r2SCAN with HSE06 band edges predicts that interstitial H in GeSi3O8 (P3221) has a photoluminescence linewidth at room temperature for recombination of a valence-band hole with the defect in charge state 0 of 1.00 eV. r2SCAN with HSE06 band edges predicts that a Nb antisite on the Ga site (Nb(Ga)) in gallium niobate (C2/m, monoclinic) (remark: further charges may be stable) has a photoluminescence linewidth at room temperature for recombination of a valence-band hole with the defect in charge state +1 of 0.56 eV. r2SCAN with HSE06 band edges predicts that Nb substituting for Hf (Nb(Hf)) in Sr₂Hf₃O₈ (strontium hafnium oxide) (C2/m, monoclinic) (Wyckoff position 4h (0, 0.26, 0.5)) has a photoluminescence linewidth at room temperature for recombination of a valence-band hole with the defect in charge state 0 of 0.73 eV. r2SCAN with HSE06 band edges predicts that Nb substituting for Zr (Nb(Zr)) in ZrCaGeO₅ (P-1, triclinic) (position 1a, x/a = 0, y/b = 0, z/c = 0) has a photoluminescence linewidth at room temperature for recombination of a valence-band hole with the defect in charge state 0 of 0.72 eV.